## bare NiAl(110) surface, reaction aniline → C6H6N* + H* (by C-H scission), 0.92 nm² cell, gas at 10 Pa
transition-state theory on r²SCAN+rVV10 results
remark: this method missed its lab check on sticking probabilities; with estimated vibrations
log10(ν / s⁻¹) of the reaction out of the adsorbed state at 250 °C: 12.6
common logarithm of the forward reaction rate coefficient (per second, from the adsorbed state) at 250 °C: 2.9

## amorphous Ta2O5 with 4.7 OH/nm², reaction O-[C4H12NSi]* + Hf(NMe2)4 → O-Hf(NMe2)3* + [C4H12NSi]NMe2 (Hf(NMe2)4 = tetrakis(dimethylamido)hafnium) at a full inhibitor layer of bis(dimethylamino)dimethylsilane (bound by SiMe2(NMe2)2 + H* → SiC4H12N* + C2H7N; 3.1 per nm²), 1.27 nm² cell, gas at 10 Pa
transition-state theory on r²SCAN+rVV10 results
remark: not checked against measurements; a higher saddle may lie on the way; an unconfirmed saddle; one patch of a glass that a learned potential made; the slab has a lower form; with estimated vibrations
log10(ν / s⁻¹) of the reaction out of the adsorbed state at 250 °C: 8.5

## a-Si3N4 surface bearing 4.3 NH2 groups and 4.3 NH groups per nm², reaction N-H* + MoCl5 → N-MoCl4* + HCl at a full inhibitor layer of CF3C2H4SH (bound by CF3C2H4SH + NH2* → C3H4SF3* + NH3; 3.4 per nm²), 1.16 nm² cell, gas at 10 Pa
transition-state theory on r²SCAN+rVV10 results
remark: not checked against measurements; from a constrained structure, not a true saddle; its edge-sharing tetrahedra may be unusually reactive; one patch of a glass that a learned potential made; the slab has a lower form; with estimated vibrations
log10(ν / s⁻¹) of the reaction out of the adsorbed state at 400 °C: 10.7
common logarithm of the forward reaction rate coefficient (per second, from the adsorbed state) at 400 °C: 0.9

## wurtzite CoO(0001) with 5.7 bridging OH per nm² (a model of cobalt's native oxide), reaction RuCp2 → Ru(C5H5)* + C5H5* (RuCp2 = bis(cyclopentadienyl)ruthenium), 1.40 nm² cell, gas at 10 Pa
transition-state theory on r²SCAN+rVV10 results
remark: this method missed its lab check on sticking probabilities; a lower path may exist; the saddle covers only part of the step; with estimated vibrations
log10(ν / s⁻¹) of the reaction out of the adsorbed state at 250 °C: 12.4
common logarithm of the forward reaction rate coefficient (per second, from the adsorbed state) at 250 °C: -8.8

## Si0.5Ge0.5(100), with OH on each dimer's Si and H on its Ge, on alternate sides of the row, reaction Ge-H* + SiMe3(NMe2) → Ge-SiMe3* + HNMe2 (SiMe3(NMe2) = (dimethylamino)trimethylsilane), 1.22 nm² cell, gas at 10 Pa
transition-state theory on r²SCAN+rVV10 results
remark: this method missed its lab check on sticking probabilities; one random arrangement of the alloy; with estimated vibrations
log10(ν / s⁻¹) of the reaction out of the adsorbed state at 250 °C: 11.7
common logarithm of the forward reaction rate coefficient (per second, from the adsorbed state) at 250 °C: -0.4

## clean tungsten (110) surface, reaction HfCp(NMe2)3 → Hf(C5H5)(NMe2)2* + NMe2* (HfCp(NMe2)3 = (cyclopentadienyl)tris(dimethylamido)hafnium) at a full inhibitor layer of butyl(dimethylamino)dimethylsilane (bound by SiMe2(nBu)(NMe2) → SiC8H20N* + ½ H2; 2.0 per nm²), 1.48 nm² cell, gas at 10 Pa
transition-state theory on r²SCAN+rVV10 results
remark: not checked against measurements; from a constrained structure, not a true saddle; with estimated vibrations
log10(ν / s⁻¹) of the reaction out of the adsorbed state at 250 °C: 8.2
common logarithm of the forward reaction rate coefficient (per second, from the adsorbed state) at 250 °C: -32.3

## amorphous Al2O3 with 7.2 OH/nm², reaction O-H* + Ru(tmm)(CO)3 → O-Ru(CO)3(tmm·H)* (Ru(tmm)(CO)3 = tricarbonyl(trimethylenemethane)ruthenium) at a full inhibitor layer of butylphosphonic acid (bound by BuPO3H2 + OH* → PC4H10O3* + H2O; 5.4 per nm²), less one molecule per cell,, 1.11 nm² cell, gas at 10 Pa
transition-state theory on r²SCAN+rVV10 results
remark: not checked against measurements; from a constrained structure, not a true saddle; one patch of a glass that a learned potential made; the reference layer relaxed to a lower form; the slab has a lower form; with estimated vibrations
log10(ν / s⁻¹) of the reaction out of the adsorbed state at 250 °C: 12.0
common logarithm of the forward reaction rate coefficient (per second, from the adsorbed state) at 250 °C: -55.7

## amorphous SiO2 with 4.1 OH/nm², reaction [C2H2N3]* + HfCl4 → Cl* + [C2H2N3]HfCl3 at a full inhibitor layer of 1,2,4-triazole (bound by triazole + OH* → C2H2N3* + H2O; 3.4 per nm²), less one molecule per cell,, 1.45 nm² cell, gas at 10 Pa
transition-state theory on r²SCAN+rVV10 results
remark: not checked against measurements; one patch of a glass that a learned potential made; the slab has a lower form; with estimated vibrations
log10(ν / s⁻¹) of the reaction out of the adsorbed state at 250 °C: 13.1
common logarithm of the forward reaction rate coefficient (per second, from the adsorbed state) at 250 °C: -3.1

## bare Ru(0001), reaction HfCp(NMe2)3 → Hf(C5H5)(NMe2)2* + NMe2* (HfCp(NMe2)3 = (cyclopentadienyl)tris(dimethylamido)hafnium) at a full inhibitor layer of trimethylamine (bound by NMe3 → C3H8N* + ½ H2; 3.2 per nm²), 1.57 nm² cell, gas at 10 Pa
transition-state theory on r²SCAN+rVV10 results
remark: not checked against measurements; from a constrained structure, not a true saddle; the inhibitors move aside, over an unknown barrier; with estimated vibrations
log10(ν / s⁻¹) of the reaction out of the adsorbed state at 250 °C: 8.4
common logarithm of the forward reaction rate coefficient (per second, from the adsorbed state) at 250 °C: -16.4

## clean molybdenum (110) surface, reaction Ta(NtBu)(NMe2)3 → Ta(NMe2)3* + NtBu* (Ta(NtBu)(NMe2)3 = (tert-butylimido)tris(dimethylamido)tantalum), 1.12 nm² cell, gas at 10 Pa
transition-state theory on r²SCAN+rVV10 results
remark: this method missed its lab check on sticking probabilities; crowded by its periodic images; with estimated vibrations
log10(ν / s⁻¹) of the reaction out of the adsorbed state at 250 °C: 13.3
common logarithm of the forward reaction rate coefficient (per second, from the adsorbed state) at 250 °C: 5.7

## bare Cu(111), reaction Hf(NMe2)4 → C8H23HfN4* + H* (by C-H scission; Hf(NMe2)4 = tetrakis(dimethylamido)hafnium) at a full inhibitor layer of butanethiol (bound by BuSH → C4H9S* + ½ H2; 6.1 per nm²), 1.48 nm² cell, gas at 10 Pa
transition-state theory on r²SCAN+rVV10 results
remark: not checked against measurements; a surface atom is drawn up, over an unknown barrier; from a constrained structure, not a true saddle; with estimated vibrations
log10(ν / s⁻¹) of the reaction out of the adsorbed state at 250 °C: 9.9
common logarithm of the forward reaction rate coefficient (per second, from the adsorbed state) at 250 °C: -27.5

## amorphous InGaZnO4 with 6.9 OH/nm², reaction HfCl4 → HfCl3* + Cl* at a full inhibitor layer of aniline (bound by aniline + OH* → C6H6N* + H2O; 4.3 per nm²), 1.16 nm² cell, gas at 10 Pa
transition-state theory on r²SCAN+rVV10 results
remark: not checked against measurements; an unconfirmed saddle; one patch of a glass that a learned potential made; the slab has a lower form; with estimated vibrations
log10(ν / s⁻¹) of the reaction out of the adsorbed state at 250 °C: 10.6
common logarithm of the forward reaction rate coefficient (per second, from the adsorbed state) at 250 °C: -3.9